First-principles data

Within r²SCAN + a Boltzmann size-effect model, intermetallic ScPtGa [Pnma] ((101) top surface, current in that plane and perpendicular to [010], single crystal with fully diffuse surfaces) (remark: not checked against measurements; its bulk resistivity comes from a calculation that missed its lab check) is found to have a square-wire resistivity at 295 K and 5 nm linewidth of 74.7 μΩ·cm, a square-wire resistivity at 295 K and 10 nm linewidth of 53.3 μΩ·cm and a square-wire resistivity at 295 K and 20 nm linewidth of 42.8 μΩ·cm.
the cobalt platinum oxide CoPtO2 [R-3m] (averaged over orientations, single crystal with fully diffuse surfaces) was studied in r²SCAN+SOC + a Boltzmann size-effect model (remark: not checked against measurements; its bulk resistivity comes from a calculation that missed its lab check), where its square-wire resistivity at 295 K and 5 nm linewidth equals 45800 μΩ·cm, its square-wire resistivity at 295 K and 10 nm linewidth equals 23600 μΩ·cm, its square-wire resistivity at 295 K and 20 nm linewidth equals 12500 μΩ·cm and its square-wire resistivity at 295 K and 50 nm linewidth equals 5860 μΩ·cm.
Within RPBE + a Boltzmann size-effect model, the titanium ruthenium phosphide TiRuP [P-62m] ((0001) top surface, current in that plane and perpendicular to [11-20], single crystal with fully diffuse surfaces) (remark: not checked against measurements; its bulk resistivity comes from a calculation that missed its lab check; the phonons aren't converged; the lattice has imaginary phonons at 295 K in one or more functionals; the mean free path is too short for Boltzmann transport to be reliable) is found to have a square-wire resistivity at 295 K and 5 nm linewidth of 863 μΩ·cm, a square-wire resistivity at 295 K and 10 nm linewidth of 830 μΩ·cm and a square-wire resistivity at 295 K and 20 nm linewidth of 815 μΩ·cm.
Within PBEsol + a Boltzmann size-effect model, intermetallic Ni2AuSn4 [R-3m] (averaged over orientations, single crystal with fully diffuse surfaces) (remark: not checked against measurements; its bulk resistivity comes from a calculation that missed its lab check) is found to have a square-wire resistivity at 295 K and 5 nm linewidth of 41.3 μΩ·cm, a square-wire resistivity at 295 K and 10 nm linewidth of 26.4 μΩ·cm, a square-wire resistivity at 295 K and 20 nm linewidth of 18.8 μΩ·cm and a square-wire resistivity at 295 K and 50 nm linewidth of 14.4 μΩ·cm.
monoclinic CoGe (averaged over orientations, single crystal with fully diffuse surfaces) was studied in RPBE + a Boltzmann size-effect model (remark: not checked against measurements; its bulk resistivity comes from a calculation that missed its lab check), where its square-wire resistivity at 295 K and 5 nm linewidth equals 81.5 μΩ·cm, its square-wire resistivity at 295 K and 10 nm linewidth equals 58.3 μΩ·cm, its square-wire resistivity at 295 K and 20 nm linewidth equals 46.5 μΩ·cm and its square-wire resistivity at 295 K and 50 nm linewidth equals 39.6 μΩ·cm.
Within r²SCAN + a Boltzmann size-effect model, WPt2 [Immm] ((010) top surface, current in that plane and perpendicular to [100], single crystal with fully diffuse surfaces) (remark: not checked against measurements; its bulk resistivity comes from a calculation that missed its lab check) is found to have a square-wire resistivity at 295 K and 5 nm linewidth of 86.3 μΩ·cm, a square-wire resistivity at 295 K and 10 nm linewidth of 62.1 μΩ·cm and a square-wire resistivity at 295 K and 20 nm linewidth of 49.6 μΩ·cm.
intermetallic Lu2Ni2Al [Immm] ((001) top surface, current in that plane and perpendicular to [100], single crystal with fully diffuse surfaces) was studied in r²SCAN + a Boltzmann size-effect model (remark: not checked against measurements; its bulk resistivity comes from a calculation that missed its lab check), where its square-wire resistivity at 295 K and 5 nm linewidth equals 116 μΩ·cm, its square-wire resistivity at 295 K and 10 nm linewidth equals 79.5 μΩ·cm and its square-wire resistivity at 295 K and 20 nm linewidth equals 61.0 μΩ·cm.